## O<sub>3</sub>P<sub>2</sub> (Fd-3m)
DFT (LDA) results
remark: doubtful: it includes the strain energy of another functional's geometry
formation energy: -1.73 eV/atom
measured: P4O6 (P21/m): formation enthalpy -1640 kJ/mol (298 K, relative to white phosphorus)

## Co<sub>2</sub>Si (P6<sub>3</sub>/mmc)
DFT-PBEsol results
remark: doubtful: it includes the strain energy of another functional's geometry
formation energy: -0.44 eV/atom
measured: Co2Si (Pnma): formation enthalpy -27.6 kcal/mol (298 K, listed as formation energy)

## GeSe<sub>2</sub>Sn (Pm)
PET-OMat-S (machine-learned potential) results
formation energy: -0.33 eV/atom

## GeIn<sub>2</sub>O<sub>7</sub>Si (Cm)
DFT-PBE results
formation energy: -1.92 eV/atom

## TaNbNi6 (P4/mmm)
DFT-PBE results
formation energy: -0.18 eV/atom

## Ge<sub>3</sub>Hf<sub>3</sub>N<sub>8</sub> (R-3m)
DFT-PBE results
remark: doubtful: it includes the strain energy of another functional's geometry
formation energy: -0.64 eV/atom

## Cr<sub>4</sub>Er<sub>3</sub>Pd<sub>8</sub> (Fm-3m)
DFT-PBE results
formation energy: -0.36 eV/atom

## C<sub>2</sub>N<sub>2</sub>NbW<sub>3</sub> (Pmm2)
PET-OMat-S (machine-learned potential) results
formation energy: -0.41 eV/atom

## YScO3 (P3m1)
DFT-PBEsol results
formation energy: -3.58 eV/atom

## CaO<sub>6</sub>Pb<sub>2</sub>Sr (P4/mmm)
revTPSS results
remark: doubtful: it includes the strain energy of another functional's geometry
formation energy: -1.59 eV/atom

## MoReSSe<sub>3</sub> (P3m1)
MACE-MPA-0 (machine-learned potential) results
remark: doubtful: it includes the strain energy of another functional's geometry
formation energy: -0.42 eV/atom

## Al<sub>3</sub>As<sub>2</sub>P (I-4m2)
DFT-PBE results
formation energy: -0.53 eV/atom

## C<sub>5</sub>GePb<sub>6</sub> (P31m)
DFT (LDA) results
formation energy: 1.39 eV/atom

## GaIn<sub>3</sub>S<sub>2</sub>Se<sub>2</sub> (P3m1)
PBE+D3(BJ) results
formation energy: -0.53 eV/atom

## S<sub>6</sub>Se<sub>2</sub>Sn<sub>3</sub>Zr (Cm)
DFT-PBEsol results
formation energy: -0.65 eV/atom

## Hg<sub>2</sub>MgSe<sub>6</sub>Zn<sub>3</sub> (P1), P1-type order, 43% pairs of dissimilar atoms
PET-MAD-S 1.6 (machine-learned potential) results
formation energy: -0.76 eV/atom

## CoMgCr4O8 (F-43m)
DFT-PBEsol results
remark: not the ground state
formation energy: -1.94 eV/atom

## PdPtRu<sub>2</sub>Si<sub>2</sub> (P-6m2)
MACE-MPA-0 (machine-learned potential) results
formation energy: -0.32 eV/atom

## wurtzite SiGe (P63mc)
r2SCAN+rVV10 results
remark: doubtful: it includes the strain energy of another functional's geometry
formation energy: 0.04 eV/atom

## Ge<sub>3</sub>Pb<sub>2</sub>Si<sub>7</sub> (Cm)
DFT (LDA) results
formation energy: 0.17 eV/atom

## MoN<sub>2</sub>W (P6<sub>3</sub>/mmc)
DFT-PBE results
formation energy: -0.27 eV/atom

## CuMgP (Pnma)
DFT-PBEsol results
remark: doubtful: it includes the strain energy of another functional's geometry
formation energy: -0.47 eV/atom

## Cr<sub>2</sub>MoN<sub>4</sub>W (P3m1), P3m1-type order, 4% pairs of dissimilar atoms
DFT-PBE results
formation energy: -0.37 eV/atom

## B2NSb (P-6m2)
rev-vdW-DF2 results
formation energy: 1.59 eV/atom